We ran PBEsol on Ti3NbN4 (space group P4/mmm) and found that its density of states N(E) averaged over approximately EF ± 0.4 eV is 0.452 states/eV per atom.
When the (0001) surface of Cu3Ga (space group P63/mmc) (8.5 Å film) is calculated with PBE, the work function Φ is 4.71 eV.
We ran rSCAN on a C substitutional on N (3-fold site) in GaB2N3 (space group Imm2, No. 44) (substituted fraction x = 1/15) (remark: doubtful: it includes the strain energy of another functional's geometry) and found that its energy of substitution is 3.91 eV.
We ran RPBE on a sheet of 3R-NbS2 (2 layers thick) and found that its work function Φ is 6.01 eV.
When ordered GeSe0.5S1.5 (space group C2, No. 5) is calculated with PBEsol, the mass density is 3.651 g cm⁻³, the mean NN distance is 2.254 Å, the unit cell dimension a is 10.66 Å, the cell parameter along the b axis is 5.589 Å, the lattice parameter c is 5.700 Å and the angle β between the conventional lattice vectors a and c is 120.9 deg.
We ran TPSS on B4PN3 (space group P-43m, No. 215) and found that its computed energy band gap is 1.82 eV.
When a neutral vacancy on the O sublattice (site 1 of 4) in ScInSi2O7 (space group C2, No. 5) (33-site supercell, all Δμ = 0 relative to the elemental phases) is calculated with PBEsol, the formation energy E_f is 5.77 eV.
We ran TPSS on ordered Ge0.5Sn0.5O2(010) surface (space group Cmmm, No. 65) (t_film = 6.6 Å) and found that its electron affinity χ is 6.11 eV.
When ordered CoGe0.5Si0.5 (space group P21, No. 4) is calculated with HSE06 (remark: doubtful: the step to a band edge, which was taken from another method's bands, may not hold here), the computed energy band gap is 0.00 eV.
When beta-CuCl(11-20) surface (t_film = 9.3 Å) is calculated with PBEsol, the IP is 5.23 eV.
When zinc-blende GaP(110) surface (space group F-43m, No. 216) (t_film = 9.6 Å) is calculated with HSE06@PBE, the electron affinity χ is 4.17 eV. As measured, it has an electron affinity of 3.45 eV (single crystal, (110) face, cleaved surface, approximate preliminary value, photoemission).
We ran PET-OMat-S+D3(BJ) (machine-learned potential) on InGaAsBi (space group R3m, No. 160) and found that its Voigt–Reuss–Hill shear modulus is 22.50 GPa, its Hill Young's modulus EH is 58.06 GPa, its single-crystal elastic constant C11 is 82.78 GPa, its single-crystal elastic constant C12 is 34.34 GPa, its single-crystal elastic constant C13 is 22.44 GPa and its single-crystal elastic constant C33 is 91.62 GPa.